Calculated properties

Ba₅Ge₃(113) slab (#130)
functional: r2SCAN
remark: perhaps lowered by a distortion
surface energy: 0.52 J/m2

Ti2OsIr2Ge2 (R3m), (01-18) surface
functional: r2SCAN
remark: may be polar
surface energy: 2.09 J/m2

BaMg₂N₂(0001) slab (#164)
functional: r2SCAN+rVV10
surface energy: 0.84 J/m2

HgScInSnS₆(110) slab (#109)
functional: r2SCAN+rVV10
surface energy: 0.50 J/m2

AcI3 (P21/m), (102) surface
functional: r2SCAN+rVV10
surface energy: 0.17 J/m2

Hf2ZrOs3Ir3Al3 (P3m1), (11-21) surface
functional: r2SCAN
remark: may be polar
surface energy: 2.83 J/m2

WMoO6 (P21), (102) surface
functional: r2SCAN+U
surface energy: 0.42 J/m2

SrAcAlTiO₆(110) slab (#216)
functional: r2SCAN
surface energy: 1.50 J/m2

Pt₆Si(001) slab (#123)
functional: r2SCAN+rVV10
surface energy: 2.20 J/m2

Zn5Ga16Si3As24 (P2), (001) surface
functional: r2SCAN
surface energy: 0.69 J/m2

ZrGaAl2 (P4/mmm), (111) surface
functional: r2SCAN
surface energy: 0.90 J/m2

LiCuP₂N₄(121) slab (#82)
functional: r2SCAN
remark: may be polar
surface energy: 2.10 J/m2